Calculated properties

monoclinic ordered Cd0.5Hg0.5S (P21) / DFT-PBEsol / energy difference ΔE with respect to the Pna21 ordered configuration: -0.334 meV/atom
monoclinic BeZnTe2 (beryllium zinc telluride) (Cm) / HSEsol (remark: doubtful: it includes the strain energy of another functional's geometry) / energy difference ΔE with respect to the Pna21 ordered configuration: 25.47 meV/atom
orthorhombic silver indium telluride (AgInTe2) (Pmc21) / DFT-PBEsol / energy difference ΔE with respect to the Pna21 ordered configuration: 2.968 meV/atom